With rev-vdW-DF2, we obtain for the surface step CH2C(C)CH* + O* → CH2C(C)C* + OH* on the (10-15) face of ruthenium a C-H separation at the saddle point for the dissociating bond of 1.46 Å, a H···O distance in the TS geometry (bond making) of 1.25 Å, a magnitude of the imaginary frequency at the transition state in the rigid-slab approximation of 1655 1/cm, a q_ads(TS), net Bader charge of -1.73 e and a change in forward activation energy on including zero-point energy of -0.17 eV. Calculations on the dissociation of adsorbed CHCHCHCCHCO into adsorbed CCHCHCCHCO and H on Ir(111) with rev-vdW-DF2 yield a C-H separation at the saddle point for the dissociating bond of 1.50 Å, a magnitude of the imaginary frequency at the transition state in the rigid-slab approximation of 859 1/cm, a q_ads(TS), net Bader charge of -0.69 e and a change in forward activation energy on including zero-point energy of -0.15 eV. Calculations on the reaction Mo(CH2CHCH2)Cp(CO)2* → Mo(cyclo[CCHCHCHCH])(CH2CHCH2)(CO)2* + H* on Mo(110) precovered with 2.9 CH2CHCH2 per nm² (1.75 nm² cell) with rev-vdW-DF2 (remark: the layer rearranges into a higher form than its reference, and a lower one may exist; the search may have missed a lower arrangement of the layer) yield a C-H separation at the saddle point for the dissociating bond of 1.51 Å, a magnitude of the imaginary frequency at the transition state in the rigid-slab approximation of 986 1/cm, a q_ads(TS), net Bader charge of -2.93 e and a change in forward activation energy on including zero-point energy of -0.16 eV. Calculations on the elementary step Rh(acac)2* → Rh(CH3C(O)CHC(CH2)O)(acac)* + H* over Rh(111) (acac: acetylacetonate) with rev-vdW-DF2 yield a C-H separation at the saddle point for the dissociating bond of 1.41 Å, a magnitude of the imaginary frequency at the transition state in the rigid-slab approximation of 724 1/cm, a q_ads(TS), net Bader charge of -0.43 e and a change in forward activation energy on including zero-point energy of -0.13 eV. With rev-vdW-DF2, we obtain for the surface step CH2C(O)CHC(O)CHO* + O* → CH2C(O)CHC(O)CO* + OH* on the (111) face of copper a C-H separation at the saddle point for the dissociating bond of 1.40 Å, a H···O distance in the TS geometry (bond making) of 1.20 Å, a magnitude of the imaginary frequency at the transition state in the rigid-slab approximation of 1126 1/cm, a q_ads(TS), net Bader charge of -1.71 e and a change in forward activation energy on including zero-point energy of -0.16 eV. With rev-vdW-DF2, we obtain for the reaction CH4* → CH3* + H* on Al-terminated RuAl(100) precovered with 7.4 CH3 per nm² (1.07 nm² cell) (remark: the layer rearranges into a higher form than its reference, and a lower one may exist) a C-H separation at the saddle point for the dissociating bond of 1.54 Å, a magnitude of the imaginary frequency at the transition state in the rigid-slab approximation of 1394 1/cm, a q_ads(TS), net Bader charge of -0.53 e and a change in forward activation energy on including zero-point energy of -0.12 eV. With rev-vdW-DF2, we obtain for the reaction CH2NH2* → CHNH2* + H* on Al/Sc-terminated Al3Sc(111) a C-H separation at the saddle point for the dissociating bond of 1.65 Å, a magnitude of the imaginary frequency at the transition state in the rigid-slab approximation of 1074 1/cm, a q_ads(TS), net Bader charge of -1.35 e and a change in forward activation energy on including zero-point energy of -0.17 eV. With rev-vdW-DF2, we obtain for the surface step CH3N(C)CH2C* + O* → CH3N(C)CHC* + OH* on the (111) face of nickel a C-H separation at the saddle point for the dissociating bond of 1.45 Å, a H···O distance in the TS geometry (bond making) of 1.23 Å, a magnitude of the imaginary frequency at the transition state in the rigid-slab approximation of 1492 1/cm, a q_ads(TS), net Bader charge of -1.30 e and a change in forward activation energy on including zero-point energy of -0.15 eV. With rev-vdW-DF2, we obtain for dissociation of adsorbed CH2OH into CHOH* and H* on Al-terminated θ-CuAl2(001) a C-H separation at the saddle point for the dissociating bond of 1.62 Å, a magnitude of the imaginary frequency at the transition state in the rigid-slab approximation of 1128 1/cm, a q_ads(TS), net Bader charge of -1.54 e and a change in forward activation energy on including zero-point energy of -0.17 eV. Calculations on the reaction Ni(Me-amd)2* → Ni(CH3NC(CH3)NCH2)(Me-amd)* + H* on Ni/Si-terminated NiSi(111) (Me-amd: N,N'-dimethylacetamidinate) with rev-vdW-DF2 yield a C-H separation at the saddle point for the dissociating bond of 1.92 Å, a magnitude of the imaginary frequency at the transition state in the rigid-slab approximation of 435 1/cm, a q_ads(TS), net Bader charge of -1.60 e and a change in forward activation energy on including zero-point energy of -0.15 eV. With rev-vdW-DF2, we obtain for the reaction Co(acac)* → Co(CH3C(O)CHC(CH2)O)* + H* on Si-terminated CoSi2(111) (acac: acetylacetonate) a C-H separation at the saddle point for the dissociating bond of 1.58 Å, a magnitude of the imaginary frequency at the transition state in the rigid-slab approximation of 1137 1/cm, a q_ads(TS), net Bader charge of -1.19 e and a change in forward activation energy on including zero-point energy of -0.18 eV.